Simulation summary

Task: estimate the LAK on r2SCAN geometries result for the O atom (of those within 4 Å) whose 1s level changes most at interstitial H (charge -1) in amorphous In-Ga-Zn oxide (In:Ga:Zn = 2:3:1) (remark: such values missed their lab check; a learned potential made the glass; some sites aren't minima in HSE06; some sites include a lasting rearrangement of the glass; most sites probably have a lower form).
Answer: mean abs(C_Q) of ¹⁷O over 32 sites 4.16 MHz, min abs(C_Q) of ¹⁷O over 32 sites 1.35 MHz, 32-site maximum of the magnitude of C_Q = eQV_zz/h for O-17 6.99 MHz, 1σ dispersion in the magnitude of C_Q (e²qQ/h) for ¹⁷O over 32 sites 1.22 MHz, average absolute ¹⁷O quadrupole coupling constant C_Q for the 4 sites where O is bonded to 2 In and 1 Ga 3.89 MHz and average absolute ¹⁷O quadrupole coupling constant C_Q for the 3 sites where O is bonded to 3 In and 1 Ga 2.80 MHz

Task: estimate the ωB97M-V/SMD//B3LYP-D4 result for the first transition state in the aqueous cleavage of the Ge-Ge bond of Ge(GeH3)(OH)2-GeH3 (a cluster model of germanium) by OH⁻ (2 further explicit waters, etchant at 1 mol/L, associative path; at this point: Ge-O forms).
Answer: WBI of the Ge–Ge bond to the leaving group 0.92, IAO partial charge of the central Ge 0.94 e, net atomic charge of the leaving Ge from IAO population analysis 0.23 e and WBI(Ge–O, forming) 0.11